DFT results

We ran r²SCAN on a Ga atom (bonded to 4 O; 3.52 Å from the defect) at an O vacancy holding one H (charge +1; as H on metal; the missing O was bonded to 3 In and 1 Ga; nearest metals Ga at 1.9 Å, In at 2.5 Å, In at 2.5 Å, In at 2.6 Å and Ga at 3.3 Å) in low-density amorphous InGaZnO4 (5.53 g/cm³) (remark: not checked against measurements; a learned potential made the glass; without the cell's charged background, about 0.2 eV higher per unit of positive charge; with the core hole its sign may differ) and found that its initial-state Ga 1s core-level shift (CLS) from the mean Ga binding energy in the defect-free film is -0.32 eV and its Ga 1s BE shift (initial state only, same atom, defective minus pristine) is 0.01 eV.